CaSn3Te4 [Cmmm, orthorhombic] was studied in r2SCAN+rVV10, where its N(E_F) with SOC equals 0.001 per eV per atom.

Within DFT (r2SCAN), Ti2MnFePt2Ga2 [P-4m2, tetragonal] is found to have a N(E_F) with SOC of 0.61 per eV per atom.